First-principles data

LaCuOTe (P4/nmm) by revPBE+D3 => formation energy -1.86 eV atom⁻¹
perovskite SrGeO₃ by optB86b-vdW => formation energy -2.41 eV atom⁻¹